Calculated properties

| crystal | space group | case | functional | remark | result |
|---|---|---|---|---|---|
| a-InGaZnO (In:Ga:Zn = 1:1:4) | - | O atom (bonded to 2 Ga and 1 Zn; 3.35 Å from the defect) at an O vacancy holding one H (charge -1; as H on metal; the missing O was bonded to 1 Ga and 2 Zn; nearest metals Ga at 1.6 Å, Zn at 1.7 Å, Zn at 2.3 Å, Zn at 3.1 Å and Zn at 3.2 Å) | HSE06 on r2SCAN geometries | such values missed their lab check; a learned potential made the glass; metals trap two of the electrons, and in HSE06 such forms are almost never as stable as charge +1 | C_Q(¹⁷O) 2.77 MHz |
| monoclinic HfO2 | P21/c | F on O's site next to Ti on Hf's site, on the O site with 3 Hf neighbours at a mean 2.08 Å, net spin 0 μB at charge +1 and 1 μB at charge 0, in a metastable form at charge 0 | hybrid DFT (HSE06) | such values missed their lab check | Franck–Condon relaxation energy in charge state +1 after a vertical transition from charge state 0 1.07 eV; SHR in charge state +1, from the geometry of charge state 0 20; effective harmonic phonon energy of the q = +1 potential energy curve in the +1/0 configuration coordinate diagram 48 meV; Franck–Condon relaxation energy in charge state 0 after a vertical transition from charge state +1 1.11 eV; SHR in charge state 0, from the geometry of charge state +1 22; effective harmonic phonon energy of the q = 0 potential energy curve in the +1/0 configuration coordinate diagram 45 meV |
| Hf1 O4 Si1 | I4_1/amd, tetragonal | substitutional Al on the Si site paired with a Si-on-Hf antisite, 0 charge state, S = 1/2, symmetry close to C1 | r2SCAN on HSE06 geometries | a lower, rearranged state exists | total aluminum spin population 0.00 electrons; total hafnium spin population 0.00 electrons; total oxygen spin population 1.02 electrons; total silicon spin population -0.01 electrons |
| beta-SiC | - | substitutional Br on the C site, +1 charge state, 1 × 10²⁰ defects per cm³, excluding phonon scattering by free carriers | HSE06 (partly with r2SCAN force constants) + T-matrix and Boltzmann transport | the same calculation in r2SCAN missed its lab check on dopants that give free carriers; from a small supercell, whose images affect the defect strongly | mode-averaged phonon scattering rate at 2 THz due solely to defect-induced mass disorder 0.45 ns⁻¹; mode-averaged phonon scattering rate at 3 THz due solely to defect-induced mass disorder 3.1 ns⁻¹; mode-averaged phonon scattering rate at 4 THz due solely to defect-induced mass disorder 16 ns⁻¹; mode-averaged phonon scattering rate at 6 THz due solely to defect-induced mass disorder 250 ns⁻¹; mode-averaged phonon scattering rate at 8 THz due solely to defect-induced mass disorder 110 ns⁻¹; mode-averaged phonon scattering rate at 12 THz due solely to defect-induced mass disorder 61 ns⁻¹ |
| the aqueous cleavage of the Ge-Ge bond of GeH3-GeH3 (a cluster model of germanium) by water (helped by H3PO4) | - | 3 further explicit waters, etchant at 1 mol/L, direct path with no adduct | ωB97M-V/C-PCM//B3LYP-D4 | this method missed its lab check | G_rel of the reactant complex (RC) at 25 °C, with the infinitely separated reactants set to zero 34.4 kJ/mol; relative Gibbs free energy of transition state 1 at 25 °C (Ge–O bond making, Ge–Ge bond breaking and H transfer, separated reactants = 0) 187.8 kJ/mol; G(intermediate) − G(separated reactants) at 25 °C (bond broken, new group on the center) 188.4 kJ/mol; ΔG‡ of TS2 (2 H transfers) measured from the separated reactants at 25 °C 195.9 kJ/mol; G_rel of the product complex (25 °C, reference: infinitely separated reactants) 44.7 kJ/mol |
| Si(110) topped by SiO2 and then HfO2 | - | Si dangling bond (backed by three Si, a centre of the Pb family) with added F near the interface, in the silicon, 0.9 Å away from interface 1 with SiO2, top (110) face | DFT (r2SCAN) | one site in one model; the site was built around H, so may be tight; a lower structure may be missing; not checked against measurements | defect binding energy (positive if binding is favorable) relative to F_i placed 6.5 Å inside the Si, with the Fermi energy at the VBM of Si 1.98 eV; binding energy relative to interstitial F at a depth of 6.5 Å in the Si (positive if bound) with the Fermi level at Si midgap 2.44 eV; energy cost of moving the bound F to an interstitial site 6.5 Å into the Si when the Fermi level lies at the Si conduction band minimum (CBM) 2.39 eV |
| reaction chd* → cyclo[CH2CHCHCHCHCH]* + H* on Mo(110) precovered with 1.1 PhMe per nm² | - | 1.75 nm² cell, chd: 1,3-cyclohexadiene | harmonic transition-state theory on RPBE//rev-vdW-DF2 | any barrier to entering the layer is left out; may be too fast, as any rise to the separated fragments isn't counted | log10 γ (reaction probability per gas-phase collision with the surface, no blocking by the layer, 300 °C) 0.0 |
| Langmuir–Hinshelwood step cyclo[C(CH3)CH(O)CHCHCH](a) + O(a) → cyclo[C(CH3)CH(O)CHCCH](a) + OH(a) over Ir(100) | - | - | harmonic transition-state theory on r2SCAN+rVV10//rev-vdW-DF2 | the same calculation in rev-vdW-DF2 missed its lab check on barriers; the barrier may be too low, as DFT didn't follow the whole path | base-10 logarithm of the per-site forward rate constant in s⁻¹ at 200 °C and unit coverages -0.4; base-10 logarithm of the per-site forward rate constant in s⁻¹ at 300 °C and unit coverages 1.9; base-10 logarithm of the per-site forward rate constant in s⁻¹ at 400 °C and unit coverages 3.5; log10 of the reverse reaction rate per site in s⁻¹ at unit coverages and 300 °C 3.1 |
| gas-phase dissociation BH(iPr)2 → B(iPr)2 + H | - | - | B2GP-PLYP-D3(BJ)//ωB97X-D3(BJ) | not checked against measurements | ΔE_diss(0 K) 4.35 eV |
| N2O* → N2* + O* on Pt(111) | - | - | RPBE//rev-vdW-DF2 | - | apparent activation energy relative to the gas-phase reactant 1.03 eV |
| (42-61) twin interface in TaN (WC type) | - | - | DFT-PBEsol | not checked against measurements | GBE (grain boundary energy) 3.004 J m-2 |
| Ru | P6_3/mmc, hexagonal | substitutional-interstitial Ti-B pair (Ti on the Ru site), supercell, N_sites = 96 | RPBE on rescaled r2SCAN geometries | not checked against measurements; only an order of magnitude, with no vibrational entropy | common logarithm of the equilibrium pair formation constant at 100 °C (pairs over the product of unbound solutes, each normalised per host atom, at infinite dilution) 2.9; common logarithm of the equilibrium pair formation constant at 400 °C (pairs over the product of unbound solutes, each normalised per host atom, at infinite dilution) 2.2 |
| uncovered (0001) surface of the hexagonal phase of La2O3 | - | ordered monolayer of the sulfonic acid C10H5F17O3S (R-SO3H → RSO3* + H*, R = 1H,1H,2H,2H-perfluorodecyl, H* on a surface anion) | BEEF-vdW on rev-vdW-DF2 geometries | this kind of calculation missed its lab check; at one density or more, includes a rearrangement of the surface | surface density that minimises the energy per adsorbed molecule (2.49, 2.99 and 3.74 compared) 2.49 molecules/nm² |
| bare RuO2(110) surface | - | ordered monolayer of the thiol C8H18S (R-SH → RS* + H*, R = octyl, H* on a surface anion), grafting density 5.1 molecules/nm², 2 per simulation cell | r2SCAN+rVV10 on rev-vdW-DF2 geometries | not checked against measurements; r2SCAN+rVV10's magnetism here may be an artefact; a packing that reacted further is lower, so the layer may not last; without spin, though the layer may be magnetic | per-molecule reaction energy ΔEr (from the uncoated surface and gaseous reactant, ΔEr < 0 favorable) -2.56 eV |
| α-Al2O3 | R-3c, rhombohedral | substitutional La on the Al site paired with H in an interstitial position, charge 0, spin 1/2, about C1 symmetry, nucleus: O with 3 Al at 1.86 to 1.92 Å, 1 H at 2.01 Å and 1 La at 2.49 Å, 2.01 Å from the atom with the most spin | hybrid DFT (HSE06) | this charge is never the stable one | spin-up minus spin-down p occupation in the atom's PAW sphere 0.062 electrons |
| As1 Ga1 | - | substitutional Te on the As site paired with a missing Ga atom, spin-polarized, total moment 1 μB at charge state -1 and 0 μB at charge state -2 | DD-r2SCAN | such values missed their lab check | effective harmonic phonon energy of the q = -1 potential energy curve in the -1/-2 configuration coordinate diagram 11 meV; Franck–Condon relaxation energy in charge state -2 after a vertical transition from charge state -1 0.25 eV; SHR in charge state -2, from the geometry of charge state -1 18; effective harmonic phonon energy of the q = -2 potential energy curve in the -1/-2 configuration coordinate diagram 14 meV; luminescence band width at 0 K for capture of an electron by the defect with charge -1 0.16 eV |
| the gas-phase protolysis Ru(C2H5)Cp(CO)2 + HBr → RuCpBr(CO)2 + C2H6 | - | - | ωB97X-D3(BJ) | - | entropy of reaction at 298 K and 1 bar 7.8 J/(mol K); ΔZPVE from reactants to products 10.1 kJ/mol |
| product complex of the vapor-phase ligand redistribution TaH2F3 + AlH3 → TaH3F2 + AlH2F | - | singlet state | PW6B95-D3(BJ)//ωB97X-D3(BJ) | not checked against measurements | enthalpy change from the free reactants at 298 K -154.0 kJ/mol |
| a-InZnO (In:Zn = 1:3) | - | O atom (bonded to 1 In and 3 Zn; 3.37 Å from the defect) at an O vacancy (charge 0; the missing O was bonded to 1 In and 3 Zn; nearest metals Zn at 1.5 Å, Zn at 1.5 Å, In at 2.1 Å, Zn at 2.5 Å and Zn at 3.0 Å) | DFT (r2SCAN) | such values missed their lab check; a learned potential made the glass; it may ionize in a larger cell | C_Q(¹⁷O) -1.38 MHz; electric-field-gradient (EFG) asymmetry η 0.89 |
| a-InGaO (In:Ga = 2:1) | - | O atom (bonded to 2 In and 1 Ga; 3.37 Å from the defect) at an O vacancy holding one H (charge +1; as H on metal; the missing O was bonded to 2 In and 2 Ga; nearest metals Ga at 2.0 Å, In at 2.0 Å, In at 2.2 Å, Ga at 2.5 Å and Ga at 3.7 Å) | DFT (r2SCAN) | such values missed their lab check; a learned potential made the glass | C_Q(¹⁷O) 4.93 MHz; electric-field-gradient (EFG) asymmetry η 0.38 |
| interstitial C atom in the subsurface layers of the Ni/Si-terminated NiSi(010) slab | - | cell axes with b < a < c, 1.7 C/nm², most stable site 2.15–4.3 Å below the surface | r2SCAN+rVV10 on rescaled rev-vdW-DF2 geometries | the same calculation in rev-vdW-DF2 missed its lab check on pure metals; metastable, as a structure with a displaced host atom lies lower | energy of absorption of carbon with respect to gaseous CH4 minus 2 H2 (negative when exothermic) 3.93 eV; relative energy (on-surface carbon taken as zero) 2.10 eV |
| rutile TiO2 | P4_2/mnm, tetragonal | substitutional Zn on the Ti site, charge -1, spin 1/2, about Cs symmetry, nucleus: O with 3 Ti at 1.93 to 2.00 Å, 2.72 Å from the atom with the most spin, mean of 2 alike | r2SCAN on HSE06 geometries | this charge is never the stable one; in a test radical the isotropic part was over 25% off the all-electron value | isotropic hyperfine interaction with the oxygen-17 nucleus -9.39 MHz; anisotropic ¹⁷O hyperfine coupling constant b (A∥ = a + 2b) -6.89 MHz |
| β-Si3N4(0001) functionalized with NH2 at 6.0/nm² and NH at 6.0/nm² | - | band of the antisymmetric N-H stretch of NH2 bonded to Si (one mode per cell) at the reacting site after the step N-HfCl(NH2)2* + NH3 → N-Hf(NH2)3* + HCl (earlier: HfCl4 binds at N-H and loses Cl as HCl, then NH3 replaces the grafted group's Cl with NH2, releasing HCl (twice)), cell covering 1.5 square nanometres | rev-vdW-DF2 | the product may have lower forms | mean bond distance of the stretching bonds 1.023 Å |
| a-GaZnO (Ga:Zn = 2:1) | - | O atom (neighbours Ga at 1.87 Å (which has 4 O), Ga at 1.89 Å (4 O), Ga at 1.92 Å (5 O)), pristine structure from quench run 6 | DFT (r2SCAN) | not checked against measurements; a learned potential made the glass | initial-state oxygen 1s core-electron binding energy minus its mean value in the film without defects 0.46 eV |